Calculated properties

[RPBE] Ta diffusion along the Σ3(112)[1-10] symmetric tilt GB in fcc Rh (remark: the same calculation in r2SCAN missed its lab check): E(substitutional Ta) − E(most stable Ta state there) = 0.00 eV, relative energy of the substitutional Ta–vacancy pair on Rh sites, referenced to the most stable Ta state there = 1.31 eV, ΔE of the Ta interstitial or interstitialcy vs. the most stable Ta configuration there = 2.58 eV